Calculated properties

Q: What does r2SCAN+rVV10 give for a (0001) slab of Ba₅As₃ in P6₃/mcm, No. 193 (outermost layer half a plane of Ba, subsurface Ba₃As₃, from the bulk band edges)?
A: The electron affinity is 1.95 eV.